## gas-phase silyl group transfer between RhCl(PF₃)₂ and SiHCl₃ producing Rh(SiCl₃)(PF₃)₂ and HCl
r2SCAN-D4//ωB97X-D3(BJ) results
remark: not checked against measurements
enthalpy change at 298 K from the separated reactants to the singlet activated complex of step 2 of 2: -21.9 kJ mol⁻¹

## clean Rh(111), ordered monolayer of the carboxylic acid C12H24O3 (R-COOH → RCOO* + ½ H2, R = 11-hydroxyundecyl), 5.36 molecules per nm², 1 per cell
rev-vdW-DF2 results
remark: this kind of calculation missed its lab check; such tilts were far too large
tilt angle of the tails relative to the surface normal: 12 degrees

## SiO₂(101) (α-cristobalite, 4.9 single silanols/nm²), band of the O-H stretch of hydrogen-bonded OH bonded to Si (one mode per cell) at the reacting site before the step O-HfCl3* + glycol → O-HfCl2(OCH2CH2OH)* + HCl (earlier: HfCl4 binds at O-H and loses Cl as HCl), 1.6 nm² cell
r2SCAN+rVV10 results
remark: such values missed their lab check in r2SCAN+rVV10
harmonic normal-mode frequency: 3634 cm⁻¹
ν̃_harm with H replaced by ²H: 2647 cm⁻¹

## amorphous In-Ga-O with In:Ga = 1:5, Ga atom (bonded to 5 O; 3.79 Å from the defect) at an O vacancy holding one H (charge -1; as H on metal; the missing O was bonded to 1 In and 2 Ga; nearest metals Ga at 1.6 Å, Ga at 2.0 Å, In at 2.2 Å, Ga at 3.3 Å and Ga at 3.3 Å)
HSE06 on r2SCAN geometries results
remark: such values missed their lab check; a learned potential made the glass; metals trap two of the electrons, and in HSE06 such forms are almost never as stable as charge +1
C_Q (e²qQ/h) of ⁷¹Ga: 17.1 MHz

## In/Lu co-substituted AlN in the layered hexagonal phase, kept flat, with cation-site fractions of 4.17% and 4.17%, respectively, stress-free, one quasi-random Al44In2Lu2N48 cell
HSE06 on r2SCAN+rVV10 geometries results
remark: this method missed its lab check
calculated band gap (counting any defect levels): 4.11 eV

## hexagonal BN, oxygen-nitrogen pair (ON–NB), at the measured lattice, charge 0, spin 1/2, about Cs symmetry, nucleus: O with 2 B at 1.37 Å, part of the defect, 2.3 Å from the atom with the most spin
HSE06 results
smallest-magnitude principal value of the ¹⁷O hyperfine tensor: -20.0 MHz
¹⁷O A-tensor eigenvalue of intermediate magnitude: -20.0 MHz
largest-magnitude principal value of the ¹⁷O hyperfine tensor: -33.2 MHz
core contribution to the ¹⁷O Fermi contact term: 2.75 MHz

## the aqueous conversion of [Hg(C2O4)2(H2O)2]²⁻ (distorted square pyramidal, singlet, ligand bound by 3 carboxyl O) to [Hg(C2O4)2(H2O)]²⁻ (square pyramidal, singlet, ligand bound by 4 carboxyl O), balanced by liquid water; ligand, in any protonation state: oxalate
PBE0-D3(BJ)/SMD//B3LYP-D4 with no outer waters results
remark: not checked against measurements
change in standard Gibbs free energy at 25 °C: -13.5 kJ mol⁻¹

## the reaction CHCHCCH* → C2H2* + CHC* on Ir(100)
rev-vdW-DF2 results
remark: not checked against measurements
ΔE_rxn (species adsorbed separately): -0.27 eV

## gas-phase proton-transfer reaction Sn(CH₃)₂(OH)₂ + H₂O → Sn(CH₃)(OH)₃ + CH₄
ωB97M-V//ωB97X-D3(BJ) results
quantum tunnelling correction factor at 100 °C from the Eckart model for the highest transition state: 5.4
quantum tunnelling correction factor at 200 °C from the Eckart model for the highest transition state: 2.5
quantum tunnelling correction factor at 300 °C from the Eckart model for the highest transition state: 1.8
quantum tunnelling correction factor at 400 °C from the Eckart model for the highest transition state: 1.5

## H-covered ZrN(100) at a coverage of 14.3 H atoms/nm², starting from the clean surface, 0.84 nm² cell
r2SCAN+rVV10 results
remark: a rebuilt layer, which a real surface needn't reach
Bader charge state (average net charge) of newly added H attached to 2 Zr: -0.56 e
mean length of the H-Zr bonds formed by added H with Zr coordination number 2: 2.087 Å

## gaseous AlCl(SMe), name: chloro(methanethiolato)aluminium
binary-encounter-Bethe (BEB) theory on G0W0 levels//ωB97X-D3(BJ) results
remark: not checked against measurements
electron energy at which the ionization cross section peaks: 62 eV

## sphalerite-type AlN with P on 2.08% of the anion positions, stress-free, Al48PN47 cell
r²SCAN results
remark: not checked against measurements
a-axis lattice constant: 4.393 Å